Computed values

A C atom (bonded to 2 H, N and C; one of 2 alike) of gaseous bis(1-dimethylamino-2-methyl-2-propoxo)tin (Sn(dmamp)2) (isolated-molecule calculation) was studied in PBEsol ΔSCF on r2SCAN+rVV10 geometries, where its C 1s binding energy (referenced to the vacuum level, calibrated to one measured line) equals 290.75 eV and its E$_B$(C 1s) − E$_B$(C 1s of C bonded to 4 H in gas-phase CH$_4$) equals -0.09 eV.
Within DD-PBE0 + transition-state theory with r2SCAN prefactors, missing oxygen atom in amorphous In-Ga-Zn oxide with In, Ga and Zn in the atomic ratio 1:1:2 (162-atom supercell, sample 3) (remark: a learned potential made the glass; not checked against measurements) is found to have an activation energy of the defect's diffusivity at charge +2, 100 to 400 °C of 1.61 eV and a log10 D$_0$ (cm²/s), q = +2, 100–400 °C of 0.4.
Within r2SCAN+rVV10, single Ti atom on Se-deficient freestanding monolayer GaSe, one Se atom removed from the top surface (TS for passing through the sheet) is found to have an energy cost of deforming the sheet of 3.66 eV.
Within ωB97M-V//ωB97X-D3(BJ), the gas-phase dissociative electron attachment e⁻ + Mg(NEtMe)(OH) → Mg(NEtMe) + OH⁻ (remark: not checked against measurements) is found to have an E$_{th}$ (thermochemical, 0 K) of 3.05 eV.
V_O near the Si$_4$O$_5$N$_2$/Si(001) interface (1.9 Å into the amorphous Si4O5N2 from interface 1, total charge 0, reaction: among the atoms of Si-Si + H2O, a step that breaks Si-Si and O-H and forms Si-H and Si-H) was studied in HISS (remark: one path at one site in one model; a more direct path may be much lower; not checked against measurements), where its forward reaction barrier equals 1.11 eV and its reverse reaction barrier equals 0.86 eV.
the dissociation of WH$_2$F$_3$ into WHF$_3$ and H in the gas phase was studied in B2GP-PLYP-D3(BJ)//ωB97X-D3(BJ) (remark: not checked against measurements), where its dissociation energy at 0 K equals 2.10 eV.
Within PBE0-D3(BJ), the gas-phase reaction V(NMe2)4 + NH3 → V(NH2)(NMe2)3 + HNMe2 (remark: not checked against measurements; the barrier from the reactants' complex may be much higher) is found to have a one-step barrier height in enthalpy at 298 K with respect to the free reactants of 65.4 kJ/mol and an entropy change from separated reactants to the transition state of one step (298 K, 1 bar) of -165 J/(mol K).
the aqueous reaction with reactants Si(NH$_2$)$_2$(SiH$_3$)(NHSiH$_3$) and H$_2$O and products SiH$_3$(NH$_2$) and Si(OH)(NH$_2$)$_2$(SiH$_3$) (1 M in pure H2O, no dissociation, no explicit solvent waters) was studied in DLPNO-CCSD(T)/CBS//B3LYP-D4 plus ωB97M-V/SMD solvation (remark: checked against only a few measurements), where its ΔG at 25 °C equals -37.1 kJ/mol.
Mo(111) with adsorbed MoI$_3$ was studied in detailed balance with unit sticking on optB88-vdW//rev-vdW-DF2 (remark: the same calculation in rev-vdW-DF2 missed its lab check on binding energies), where its log₁₀ of the desorption rate coefficient in s⁻¹ at 200 °C equals -68.8, its log₁₀ of the desorption rate coefficient in s⁻¹ at 300 °C equals -53.7 and its log₁₀ of the desorption rate coefficient in s⁻¹ at 400 °C equals -43.0.
Within optB88-vdW//r2SCAN+rVV10, the reaction Ru(dmpd)2 → C14H21Ru* + H* (by C-H scission; Ru(dmpd)2 = bis(2,4-dimethylpentadienyl)ruthenium) at a full inhibitor layer of (dimethylamino)trimethylsilane (bound by SiMe3(NMe2) → SiC5H14N* + ½ H2; 1.9 per nm²), less one molecule per cell, on bare (0001) face of ruthenium (1.57 nm² surface unit cell) (remark: not checked against measurements; the inhibitors move aside, over an unknown barrier) is found to have an apparent barrier (transition state vs. separated reactants) of -1.53 eV, a barrier height measured from the adsorbed state of 0.10 eV, a ΔE$_{TS}$ = E$_{TS}$(with inhibitor) − E$_{TS}$(without inhibitor), best site on each surface of 1.07 eV and an energy of the adsorbed products relative to the separated reactants of -2.19 eV.
Within ωB97X-D3(BJ), gaseous GeCl4(py) (name: tetrachloro(pyridine)germanium) is found to have a zero-point energy E$_{ZP}$ of 2.661 eV.
Within r2SCAN+rVV10, the reaction Si-O + NH3 → Si-NH2 + H-O of one molecule with one Si-O bond in a-SiOCN containing 11 at.% H (Si$_{40}$O$_{40}$N$_{18}$C$_{10}$H$_{14}$ cell) (at one 1.68 Å bond picked for a low transition state, with the attacked Si bonded to 2 O, 1 N and 1 C, and the leaving O to 2 Si at an angle of 153° to the bond) (remark: this method missed its lab check on reaction energies; the glass is a bond-switching model) is found to have a ΔG$_{rxn}$ (25 °C, each gas at 1 bar) of 0.20 eV, a ΔG$_{rxn}$ (400 °C, each gas at 1 bar) of 0.78 eV and a ΔG$_{rxn}$ (900 °C, each gas at 1 bar) of 1.50 eV.
Within r2SCAN+rVV10, a C atom (bonded to 2 H and 2 C; 3.0 Å above the adsorbate-free surface's top heavy atom) of intact adsorbed BuSH on pristine p(2×2)-reconstructed Si(100) with buckled dimers (at a coverage of 0.85/nm²) is found to have a length of the shortest carbon–hydrogen bond of 1.09 angstrom, a longest C–H bond of 1.10 angstrom, a d$_{min}$(C–C) of 1.52 angstrom and an upper end of the C–C bond-length range of 1.53 angstrom.
Within r2SCAN with semicore states, an O atom (bonded to 1 In, 1 Ga and 1 Zn at 1.79 to 2.06 Å) in a-InGaZnO (In:Ga:Zn = 4:1:1) (no defects, quench #1) (remark: such values missed their lab check; a learned potential made the glass) is found to have a nuclear quadrupole coupling constant C_Q of ¹⁷O of 3.86 MHz.
An ordered monolayer of the phosphonic acid C4H11O3P (R-PO(OH)2 → RPO3H* + ½ H2, R = butyl) on bare Cu(100) (5.26 molecules per nm², 2 per cell) was studied in BEEF-vdW on rev-vdW-DF2 geometries (remark: this kind of calculation missed its lab check; such changes were mostly too negative; a proton has passed between the heads, so the equation gives their average form), where its work function change upon coating equals -0.70 eV.
the vapor-phase oxidative addition (OA) step Rh(CH$_2$CHCH$_2$)(CO) + CH$_3$CH$_2$I → Rh(CH$_2$CHCH$_2$)(C$_2$H$_5$)I(CO) was studied in ωB97M-V//ωB97X-D3(BJ) (remark: this method missed its lab check on transition metals' reaction enthalpies), where its reaction enthalpy ΔH$_r$ (298 K) equals -134.4 kJ/mol, its ΔG$_{rxn}$ (100 °C, 1 bar) equals -65.7 kJ/mol, its ΔG$_{rxn}$ (200 °C, 1 bar) equals -46.9 kJ/mol, its ΔG$_{rxn}$ (300 °C, 1 bar) equals -28.3 kJ/mol and its ΔG$_{rxn}$ (400 °C, 1 bar) equals -9.8 kJ/mol.
Within LAK, Hg1 Pd5 Se1 (No. 123) (r2SCAN-relaxed structure) is found to have a mean Fermi velocity v$_F$ of 4.84 ×10⁵ m/s.
the gas-phase dissociative electron attachment e⁻ + BCl2(SMe) → BCl2 + SMe⁻ was studied in PBE0-D3(BJ)//ωB97X-D3(BJ) (remark: not checked against measurements), where its E$_{th}$ (thermochemical, 0 K) equals 2.66 eV.
An O atom (bonded to 2 Ga and 1 Zn; 2.24 Å from the defect) at an O vacancy holding one H (charge -1; as H on metal; the missing O was bonded to 2 Ga and 2 Zn; nearest metals Zn at 1.9 Å, Ga at 2.1 Å, Ga at 2.1 Å, Zn at 2.2 Å and Zn at 3.2 Å) in amorphous Ga-Zn oxide (Ga:Zn = 1:1) was studied in LAK on r2SCAN geometries (remark: such values missed their lab check; a learned potential made the glass; metals trap two of the electrons, and in HSE06 such forms are almost never as stable as charge +1), where its nuclear quadrupole coupling constant C_Q of ¹⁷O equals 5.15 MHz.
the gas-phase reaction MoCl4 + SiH4 → MoHCl3 + SiH3Cl was studied in transition-state theory on ωB97M-V//PBE0-D3(BJ) (remark: not checked against measurements; oxidative addition wasn't searched), where its base-10 logarithm of the per-molecule reaction rate in s⁻¹ at 200 °C and p(co-reactant) = 100 Pa equals -7.3, its base-10 logarithm of the per-molecule reaction rate in s⁻¹ at 300 °C and p(co-reactant) = 100 Pa equals -5.4 and its base-10 logarithm of the per-molecule reaction rate in s⁻¹ at 400 °C and p(co-reactant) = 100 Pa equals -4.1.
Within B2GP-PLYP-D3(BJ)//ωB97X-D3(BJ), the gas-phase electron-impact dissociative ionization TaCl$_2$(OH) + e⁻ → Cl⁺ + TaCl(OH) + 2e⁻ (remark: not checked against measurements; a ground state's spin is unsure) is found to have an E$_{th}$ (thermochemical, 0 K) of 17.83 eV.
An O atom (bonded to 1 Ga and 3 Zn; 3.26 Å from the defect) at an O vacancy holding one H (charge -1; as H on metal; the missing O was bonded to 3 In and 1 Zn; nearest metals In at 2.1 Å, Zn at 2.3 Å, In at 2.5 Å, In at 2.8 Å and Ga at 3.0 Å) in amorphous-phase InGaZnO$_4$ was studied in DFT-r2SCAN (remark: such values missed their lab check; a learned potential made the glass; it may ionize in a larger cell; metals trap two of the electrons, and in HSE06 such forms are almost never as stable as charge +1; includes a lasting rearrangement of the glass), where its nuclear quadrupole coupling constant C_Q of ¹⁷O equals 3.14 MHz and its EFG asymmetry parameter η equals 0.60.
An O atom (bonded to 1 In and 3 Zn; 3.05 Å from the defect) at an O vacancy holding one H (charge -1; as H on metal; the missing O was bonded to 1 In, 1 Ga and 2 Zn; nearest metals Ga at 1.7 Å, Zn at 2.1 Å, In at 2.5 Å, Zn at 2.9 Å and Zn at 3.5 Å) in a-InGaZnO (In:Ga:Zn = 4:2:3) was studied in LAK on r2SCAN geometries (remark: such values missed their lab check; a learned potential made the glass; it may ionize in a larger cell; metals trap two of the electrons, and in HSE06 such forms are almost never as stable as charge +1), where its nuclear quadrupole coupling constant C_Q of ¹⁷O equals 1.81 MHz.
a Si vacancy near the interface of SiO$_2$ on the (0001) and (000-1) faces of 4H-SiC (at a depth of 3.2 Å in 4H-SiC, measured from interface 1 between its Si face (0001) and SiO$_2$) was studied in DFT-r2SCAN (remark: one site in one model; the defect moves or rebonds away from this site; the same calculation in HSE06 missed its lab check), where its +2/+1 trap level above the valence band edge of 4H-SiC equals 0.78 eV and its +1/-1 trap level above the valence band edge of 4H-SiC equals 1.22 eV.